Simulation summary

Within r2SCAN+rVV10, a surface N atom (bonded to H and 3 Ti, and to Hf of the adsorbate; donating an H bond to O; level with the adsorbate-free surface's top heavy atom; one of 3 alike) beside intact adsorbed Hf(OMe)4 on NH/TiN(111) (1 ML, bulk-continuation N sites) (1.08 nm⁻² coverage) (remark: an idealized termination) is found to have a bond length N-H of 1.03 Å, a shortest bond length N-Ti of 2.02 Å, a longest bond length N-Ti of 2.10 Å, a bond length N-Hf (to the adsorbate) of 2.53 Å and a hydrogen-bond length from H to its acceptor (donated to O) of 1.91 Å. Within r2SCAN+rVV10, a surface N atom (bonded to H and Si, and to Sn of the adsorbate; donating an H bond to N; level with the adsorbate-free surface's top heavy atom) beside the adsorbed product of the step N-H* + Sn(NMe2)4 → N-Sn(NMe2)3* + HNMe2 on α-cristobalite SiO2(101) with 4.9 NH2 per nm² (coverage 0.61 per nm²) (remark: one of several forms of this termination; the surface is metastable, as it has a lower form; the product may have lower forms) is found to have a bond length N-H of 1.03 Å, a bond length N-Si of 1.70 Å, a bond length N-Sn (to the adsorbate) of 2.04 Å and a hydrogen-bond length from H to its acceptor (donated to N) of 2.33 Å.